Simulation summary

We ran hybrid DFT (HSE06) on YCr$_2$AlO$_6$ (space group R3, #146) (ordering with R3 symmetry, 100% of pairs unlike) and found that its largest on-site spin moment is 2.615 μB.

We ran vdW-DF on Ba$_2$Cu$_4$Sn$_2$SeS$_5$Te$_2$ (space group P1, #1) and found that its electron effective mass is 0.84 m_0.

We ran HSE06+D3(BJ) on C$_{32}$H$_{22}$CuN$_8$O$_4$S$_4$ (space group P1, #1) and found that its net magnetization is 0.0 μB/atom.

We ran HSE06+D3 on Hf4ZrS6Se4 (space group P3m1) (at 2 GPa) and found that its computed band gap is 1.1 eV.

We ran rev-vdW-DF2 on Nb$_2$MoWSe$_8$ (space group Pm, #6) and found that its DOS within ~0.4 eV of E$_F$ is 0.427 states/eV per atom.

When CdGa$_4$Sb$_4$S (space group R3m, #160) ([11$\bar{2}$0] axis strained uniaxially by +1.6%) is calculated with DFT-PBEsol, the energy relative to the unstrained structure is 1.504 meV atom⁻¹ and the uniaxial normal stress (compression negative) is 1.173 GPa.

We ran DFT (r2SCAN) on Sr2BiSbO4BrCl (space group Pm) and found that its average volume per atom is 22 Å3/atom.

We ran DD-PBE0 on Mg$_2$LuSbO$_6$ (space group R3, #146) and found that its computed band gap is 6.0 eV.

When ZrSe$_3$ (space group P2$_1$/m, #11) (+3% biaxial strain parallel to (001)) is calculated with DFT (LDA), the energy relative to the unstrained structure is 12.69 meV atom⁻¹ and the average in-plane normal stress (+ tensile, − compressive) is 3.343 GPa.

We ran HISS on 1T-Lu2CCl2 (space group P-3m1) and found that its computed minimum direct energy gap is 2.230 eV and its orientationally averaged effective hole mass (harmonic average) is 0.946 m_0.

When Ti$_3$W$_2$Rh (space group I4/mmm, #139) (ordering with I4/mmm symmetry, 67% of pairs unlike) is calculated with DFT (LDA), the computed band gap is 0.0 eV.

We ran DD-RSH-CAM on Cs3RhF6 (space group R-3) and found that its computed minimum direct energy gap is 9.067 eV.

When FeCoNi$_3$ (space group R3m, #160) is calculated with PET-OMat-S (machine-learned potential), the average volume per atom is 11 Å3/atom.

We ran DFT (LDA) on Sr$_3$RuFe$_2$O$_9$ (space group P$\bar{3}$m1, #164) and found that its computed band gap is 0.0 eV.

When HfPtS$_3$Te (space group P3m1, #156) is calculated with TPSS (remark: doubtful: the gap is so narrow that the bands may be inverted), the orientationally averaged effective hole mass (harmonic average) is 1.667 m_0.

We ran r²SCAN+SOC on Co$_2$CuAl (space group P4/mmm, #123) and found that its net magnetization is 0.5 μB/atom.

When C$_{12}$H$_{12}$N$_2$O$_2$ (space group P$\bar{1}$, #2) (under 3 GPa pressure) is calculated with r²SCAN+rVV10, the average volume per atom is 8 Å3/atom.

We ran PET-OMat-S (machine-learned potential) on Nb$_4$Mo$_2$Si$_3$Ge (space group Imma, #74) and found that its shear modulus (VRH average) is 104.9 GPa, its modulus of elasticity (Hill average) is 266.8 GPa, its highest zone-center phonon frequency of the computed cell is 446.8 cm^-1, its energy per atom referenced to the Amm2 atomic arrangement is 2.773 meV atom⁻¹, its isotropic Poisson ratio (VRH) is 0.272 and its longitudinal sound velocity v$_l$ (polycrystalline) is 6.645 km s⁻¹.

We ran MS-B86bl on chalcopyrite MgSiP$_2$ (space group I$\bar{4}$2d, #122) ([110] axis strained uniaxially by -3%) and found that its orientationally averaged effective hole mass (harmonic average) is 0.417 m_0.

We ran PET-MAD-S 1.6 (machine-learned potential) on InGa3P3Sb (space group P3m1) and found that its average volume per atom is 24 Å3/atom.

We ran r²SCAN+rVV10 on MoSn$_2$S$_4$Se$_2$ (space group C2/m, #12) and found that its lattice constant a is 19.48 Å, its cell length b is 3.596 Å, its c-axis lattice parameter is 5.900 Å, its mass per unit volume is 4.980 g/cm³, its average nearest-neighbor distance is 2.536 Å and its ∠(a, c) of the conventional cell is 90.78 °.

We ran MACE-MPA-0+D3(BJ) (machine-learned potential) on Bi$_3$SbSe$_2$Te$_4$ (space group Pm, #6) and found that its average volume per atom is 32 Å3/atom.

We ran PBE0+SOC on Li$_2$SiWO$_6$ (space group R3, #146) and found that its lowest zone-centre optic mode frequency (negative when imaginary) is 152.3 cm^-1.

When Ta$_3$W$_6$Mo$_2$ (space group C2/m, #12) is calculated with DFT-PBEsol, the bulk elastic modulus is 285 GPa.

We ran PBEsol+SOC on SrRh$_2$O$_6$ (space group P$\bar{3}$1m, #162) and found that its DOS within ~0.2 eV of E$_F$ is 0.769 states/eV per atom, its largest on-site spin moment is 0.519 μB and its maximum magnitude of the site-projected orbital moment is 0.010 μB.

When InGaCl$_6$ (space group C2, #5) is calculated with DFT-PBEsol, the computed minimum direct energy gap is 3.774 eV.

We ran vdW-DF-cx on TlNa$_2$Bi (space group Pmmn, #59) and found that its θ$_D$ from the mean sound velocity is 165.8 K.

When Hf$_3$RuCo$_2$ (space group P$\bar{3}$m1, #164) is calculated with PET-OMat-S (machine-learned potential), the shear modulus (VRH average) is 69.47 GPa, the modulus of elasticity (Hill average) is 182.3 GPa, the c$_{11}$ is 252.7 GPa, the c$_{12}$ is 114.5 GPa, the c$_{13}$ is 116.8 GPa and the c$_{33}$ is 250.9 GPa.

We ran DFT-PBEsol on Ba$_2$IrCuO$_6$ (space group I4/m, #87) (remark: doubtful: a missing or small moment may come from starting with too little spin, or none) and found that its DOS within ~0.2 eV of E$_F$ is 1.037 states/eV per atom and its largest on-site spin moment is 0.000 μB.

When Mn3Fe3PtCo (space group P4mm) (+1.5% biaxial strain in the (001) plane) is calculated with DFT (r2SCAN), the net magnetization is 2.5 μB/atom.

We ran EAM (force field) on Pd$_8$Ni$_3$Pt (space group P1, #1) ([100] axis strained uniaxially by +1.6%) and found that its average volume per atom is 14 Å3/atom.

We ran DFT-PBEsol on Ti2Cu2Co2ZnAl (space group P-4m2) and found that its c$_{33}$ is 211.4 GPa, its c$_{44}$ is 97.32 GPa, its isotropic Poisson ratio (VRH) is 0.341, its longitudinal sound velocity v$_l$ (polycrystalline) is 5.935 km s⁻¹, its polycrystalline transverse sound velocity is 2.917 km s⁻¹ and its θ$_D$ from the mean sound velocity is 420.6 K.